Calculated properties

Crystal & Space group & System & Method & N(E) within ~0.2 eV of E_F [states/eV per atom] \\
\hline
CoGe2IrLa(100) & I-4m2 & 6.1 Å thick film & GAM & 0.699 \\
MgScZr(001) & P4/nmm & 13.4 Å thick film & HISS & 0.911 \\
NbRh3Ti2(110) & P4/mmm & 6.2 Å thick film & HSEsol+SOC & 0.510 \\
CHf4N5Zr2(010) & C2/m & 4.8 Å thick film & SOGGA & 0.538 \\